* orthorhombic Ni4YAs (#65): r2SCAN ωp 4.46 eV, square root of the mean-square Fermi velocity 3.90 ×10⁵ m/s, figure of merit ρ0λ 10.6 ×10⁻¹⁶ Ω m², lowest Drude plasma frequency 3.85 eV, ωp,max 4.98 eV, best-axis ρλ 9.46 ×10⁻¹⁶ Ω m²
* tetragonal RuMn2Nb3 (#123): r2SCAN ωp 4.27 eV, square root of the mean-square Fermi velocity 4.73 ×10⁵ m/s, figure of merit ρ0λ 13.9 ×10⁻¹⁶ Ω m², lowest Drude plasma frequency 3.54 eV, ωp,max 4.59 eV, best-axis ρλ 12.2 ×10⁻¹⁶ Ω m²
* monoclinic Zr2Se3 (#15): r2SCAN ωp 3.92 eV, square root of the mean-square Fermi velocity 5.53 ×10⁵ m/s, figure of merit ρ0λ 18.8 ×10⁻¹⁶ Ω m², lowest Drude plasma frequency 2.39 eV, ωp,max 4.97 eV, best-axis ρλ 12.1 ×10⁻¹⁶ Ω m²
* Ta3Si (Pnma): r2SCAN ωp 2.26 eV, square root of the mean-square Fermi velocity 3.08 ×10⁵ m/s, figure of merit ρ0λ 32.0 ×10⁻¹⁶ Ω m², lowest Drude plasma frequency 1.79 eV, ωp,max 2.67 eV, best-axis ρλ 23.7 ×10⁻¹⁶ Ω m²
* rhombohedral AuTa14S2 (#148): r2SCAN ωp 2.03 eV, square root of the mean-square Fermi velocity 1.97 ×10⁵ m/s, figure of merit ρ0λ 25.5 ×10⁻¹⁶ Ω m², lowest Drude plasma frequency 1.93 eV, ωp,max 2.08 eV, best-axis ρλ 24.7 ×10⁻¹⁶ Ω m²
* orthorhombic Cm2Ni2Cu (#71): r2SCAN ωp 2.83 eV, square root of the mean-square Fermi velocity 3.23 ×10⁵ m/s, figure of merit ρ0λ 21.4 ×10⁻¹⁶ Ω m², lowest Drude plasma frequency 2.38 eV, ωp,max 3.15 eV, best-axis ρλ 18.0 ×10⁻¹⁶ Ω m²
* ThAu2In (Fm-3m): r2SCAN ωp 6.25 eV, square root of the mean-square Fermi velocity 8.67 ×10⁵ m/s, figure of merit ρ0λ 11.6 ×10⁻¹⁶ Ω m²
* monoclinic SrSb3Te6 (#11): r2SCAN+rVV10 ωp 1.46 eV, square root of the mean-square Fermi velocity 2.77 ×10⁵ m/s, figure of merit ρ0λ 68.0 ×10⁻¹⁶ Ω m², lowest Drude plasma frequency 0.78 eV, ωp,max 2.15 eV, best-axis ρλ 33.0 ×10⁻¹⁶ Ω m²
* monoclinic ZnMnSb (#11): r2SCAN ωp 2.28 eV, square root of the mean-square Fermi velocity 3.02 ×10⁵ m/s, figure of merit ρ0λ 32.9 ×10⁻¹⁶ Ω m², lowest Drude plasma frequency 1.72 eV, ωp,max 2.90 eV, best-axis ρλ 19.3 ×10⁻¹⁶ Ω m²
* orthorhombic Ga3Rh4Co (#47): r2SCAN ωp 3.01 eV, square root of the mean-square Fermi velocity 3.96 ×10⁵ m/s, figure of merit ρ0λ 26.0 ×10⁻¹⁶ Ω m², lowest Drude plasma frequency 2.34 eV, ωp,max 3.74 eV, best-axis ρλ 17.3 ×10⁻¹⁶ Ω m²
* Nb6Mo5Ir (Immm): r2SCAN ωp 5.63 eV, square root of the mean-square Fermi velocity 6.12 ×10⁵ m/s, figure of merit ρ0λ 10.1 ×10⁻¹⁶ Ω m², lowest Drude plasma frequency 5.38 eV, ωp,max 5.93 eV, best-axis ρλ 9.49 ×10⁻¹⁶ Ω m²
* HfMnAu4 (C2/m): r2SCAN ωp 4.46 eV, square root of the mean-square Fermi velocity 6.56 ×10⁵ m/s, figure of merit ρ0λ 17.3 ×10⁻¹⁶ Ω m², lowest Drude plasma frequency 3.38 eV, ωp,max 4.98 eV, best-axis ρλ 14.2 ×10⁻¹⁶ Ω m²
* Cu2TaSe4 (P-42m): r2SCAN+rVV10 ωp 1.69 eV, square root of the mean-square Fermi velocity 2.15 ×10⁵ m/s, figure of merit ρ0λ 40.2 ×10⁻¹⁶ Ω m², lowest Drude plasma frequency 1.67 eV, ωp,max 1.71 eV, best-axis ρλ 36.1 ×10⁻¹⁶ Ω m²
* tetragonal Ga2Ir4MnMg (#123): r2SCAN ωp 4.16 eV, square root of the mean-square Fermi velocity 4.95 ×10⁵ m/s, figure of merit ρ0λ 15.1 ×10⁻¹⁶ Ω m², lowest Drude plasma frequency 4.04 eV, ωp,max 4.22 eV, best-axis ρλ 15.0 ×10⁻¹⁶ Ω m²
* orthorhombic IrRhHf2 (#63): r2SCAN ωp 3.88 eV, square root of the mean-square Fermi velocity 5.59 ×10⁵ m/s, figure of merit ρ0λ 19.1 ×10⁻¹⁶ Ω m², lowest Drude plasma frequency 2.11 eV, ωp,max 5.27 eV, best-axis ρλ 10.6 ×10⁻¹⁶ Ω m²
* Ca2Pd7 (R-3m): r2SCAN ωp 3.27 eV, square root of the mean-square Fermi velocity 3.24 ×10⁵ m/s, figure of merit ρ0λ 17.3 ×10⁻¹⁶ Ω m², lowest Drude plasma frequency 3.04 eV, ωp,max 3.38 eV, best-axis ρλ 16.8 ×10⁻¹⁶ Ω m²
* tetragonal Au3V (#123): r2SCAN ωp 4.69 eV, square root of the mean-square Fermi velocity 6.26 ×10⁵ m/s, figure of merit ρ0λ 15.1 ×10⁻¹⁶ Ω m², lowest Drude plasma frequency 4.11 eV, ωp,max 4.96 eV, best-axis ρλ 13.4 ×10⁻¹⁶ Ω m²
* cubic Ni2V3N (#213): r2SCAN ωp 1.74 eV, square root of the mean-square Fermi velocity 1.15 ×10⁵ m/s, figure of merit ρ0λ 20.2 ×10⁻¹⁶ Ω m²
* HfZrO (P3m1): r2SCAN ωp 4.24 eV, square root of the mean-square Fermi velocity 6.72 ×10⁵ m/s, figure of merit ρ0λ 18.8 ×10⁻¹⁶ Ω m², lowest Drude plasma frequency 3.53 eV, ωp,max 5.39 eV, best-axis ρλ 12.8 ×10⁻¹⁶ Ω m²
* LaCu2In2 (C2/m): r2SCAN ωp 4.30 eV, square root of the mean-square Fermi velocity 5.44 ×10⁵ m/s, figure of merit ρ0λ 15.7 ×10⁻¹⁶ Ω m², lowest Drude plasma frequency 3.93 eV, ωp,max 4.52 eV, best-axis ρλ 14.8 ×10⁻¹⁶ Ω m²
* triclinic RuTi3Bi6O18 (#1): r2SCAN ωp 0.73 eV, square root of the mean-square Fermi velocity 1.26 ×10⁵ m/s, figure of merit ρ0λ 126 ×10⁻¹⁶ Ω m², lowest Drude plasma frequency 0.06 eV, ωp,max 0.92 eV, best-axis ρλ 75.7 ×10⁻¹⁶ Ω m²
* Sc4FeCo (P4/mmm): r2SCAN ωp 3.43 eV, square root of the mean-square Fermi velocity 3.65 ×10⁵ m/s, figure of merit ρ0λ 17.0 ×10⁻¹⁶ Ω m², lowest Drude plasma frequency 3.07 eV, ωp,max 3.59 eV, best-axis ρλ 14.1 ×10⁻¹⁶ Ω m²
* hexagonal Bi2RhLa6 (#189): r2SCAN+rVV10 ωp 1.62 eV, square root of the mean-square Fermi velocity 1.96 ×10⁵ m/s, figure of merit ρ0λ 40.3 ×10⁻¹⁶ Ω m², lowest Drude plasma frequency 1.48 eV, ωp,max 1.88 eV, best-axis ρλ 30.7 ×10⁻¹⁶ Ω m²
* hexagonal Ir3TaY2 (#194): r2SCAN ωp 3.40 eV, square root of the mean-square Fermi velocity 3.57 ×10⁵ m/s, figure of merit ρ0λ 16.2 ×10⁻¹⁶ Ω m², lowest Drude plasma frequency 3.34 eV, ωp,max 3.50 eV, best-axis ρλ 16.1 ×10⁻¹⁶ Ω m²
* orthorhombic SnAg5Ca6 (#71): r2SCAN ωp 4.02 eV, square root of the mean-square Fermi velocity 5.45 ×10⁵ m/s, figure of merit ρ0λ 17.8 ×10⁻¹⁶ Ω m², lowest Drude plasma frequency 3.75 eV, ωp,max 4.19 eV, best-axis ρλ 16.7 ×10⁻¹⁶ Ω m²
* tetragonal AlAg4Mg5 (#123): r2SCAN ωp 7.24 eV, square root of the mean-square Fermi velocity 11.4 ×10⁵ m/s, figure of merit ρ0λ 11.2 ×10⁻¹⁶ Ω m², lowest Drude plasma frequency 7.04 eV, ωp,max 7.34 eV, best-axis ρλ 10.8 ×10⁻¹⁶ Ω m²
* tetragonal In2Ba4N (#141): r2SCAN ωp 1.60 eV, square root of the mean-square Fermi velocity 2.45 ×10⁵ m/s, figure of merit ρ0λ 51.4 ×10⁻¹⁶ Ω m², lowest Drude plasma frequency 0.72 eV, ωp,max 1.89 eV, best-axis ρλ 37.1 ×10⁻¹⁶ Ω m²
* triclinic Cu2PO4 (#2): r2SCAN ωp 0.71 eV, square root of the mean-square Fermi velocity 1.14 ×10⁵ m/s, figure of merit ρ0λ 129 ×10⁻¹⁶ Ω m², lowest Drude plasma frequency 0.44 eV, ωp,max 0.93 eV, best-axis ρλ 67.0 ×10⁻¹⁶ Ω m²
* orthorhombic Sc5Sb4Se (#71): r2SCAN ωp 3.00 eV, square root of the mean-square Fermi velocity 5.55 ×10⁵ m/s, figure of merit ρ0λ 31.7 ×10⁻¹⁶ Ω m², lowest Drude plasma frequency 2.69 eV, ωp,max 3.17 eV, best-axis ρλ 29.3 ×10⁻¹⁶ Ω m²
* Sc3Ga2 (I4/mcm): r2SCAN ωp 1.27 eV, square root of the mean-square Fermi velocity 2.11 ×10⁵ m/s, figure of merit ρ0λ 73.8 ×10⁻¹⁶ Ω m², lowest Drude plasma frequency 0.88 eV, ωp,max 1.80 eV, best-axis ρλ 39.1 ×10⁻¹⁶ Ω m²
* tetragonal In2PtIr (#123): r2SCAN ωp 6.25 eV, square root of the mean-square Fermi velocity 10.5 ×10⁵ m/s, figure of merit ρ0λ 13.8 ×10⁻¹⁶ Ω m², lowest Drude plasma frequency 5.52 eV, ωp,max 7.49 eV, best-axis ρλ 10.6 ×10⁻¹⁶ Ω m²
* Sr2Pd4PtSb3 (P-4m2): r2SCAN ωp 4.36 eV, square root of the mean-square Fermi velocity 5.57 ×10⁵ m/s, figure of merit ρ0λ 14.9 ×10⁻¹⁶ Ω m², lowest Drude plasma frequency 2.87 eV, ωp,max 4.94 eV, best-axis ρλ 11.7 ×10⁻¹⁶ Ω m²